First-principles data

Task: estimate the MACE-MPA-0 (machine-learned potential) result for ordered Sn<sub>0.5</sub>Si<sub>0.5</sub>O<sub>2</sub> in Cmmm.
Answer: formation energy from the elements -2.2 eV per atom

Task: estimate the vdW-DF result for ordered Hf<sub>0.6</sub>Ti<sub>0.4</sub>Se<sub>1.2</sub>Te<sub>0.8</sub> in P3m1 (remark: doubtful: it includes the strain energy of another functional's geometry).
Answer: formation energy from the elements -1.0 eV per atom

Q: What does RPBE give for YGaN2 in I41/amd (remark: doubtful: it includes the strain energy of another functional's geometry)?
A: The formation energy from the elements is -0.6 eV per atom.

Q: What does DFT-r2SCAN give for Sr2ZrTiO6 in Pmm2?
A: The formation energy from the elements is -3.5 eV per atom.

Task: estimate the PET-MAD-S 1.6 (machine-learned potential) result for TiNb<sub>5</sub>N<sub>6</sub> (titanium niobium nitride) in P-6m2.
Answer: formation energy from the elements -1.4 eV per atom

Task: estimate the DFT-r2SCAN result for YLaAl<sub>2</sub>O<sub>6</sub> (yttrium lanthanum aluminum oxide) in R3.
Answer: formation energy from the elements -3.4 eV per atom

Q: What does DFT-PBE give for LaScO3 in P3m1?
A: The formation energy from the elements is -3.4 eV per atom.

Task: estimate the DFT-PBEsol result for Hf<sub>5</sub>NbN<sub>6</sub> (hafnium niobium nitride) in C2/m.
Answer: formation energy from the elements -1.9 eV per atom